First-principles data

Calculations on LiSrP (space group P-6m2, hexagonal) with PBEsol+D3 yield a ΔH_f of -1.0 eV/atom. With rVV10, we obtain for In5BiS2Se2Te5 (space group Cm, monoclinic) a ΔH_f of -0.3 eV/atom.